DFT results

crystal & symmetry & case & method & mean interatomic distance between bismuth and its 4 nearest neighbouring atoms [Å] \\
\hline
orthorhombic In$_{2}$Al$_{2}$As$_{2}$BiSb & Pmm2 & superlattice with 2/2 periodicity & DFT (PBEsol) & 2.767 \\
Pd2BiAsBr2 & P21 & - & DFT (PBE) & 2.787 \\